Calculated properties

Al2Sc2InGa2N7 (Imm2) / PBEsol / hole effective mass (harmonic mean over directions): 0.481 m0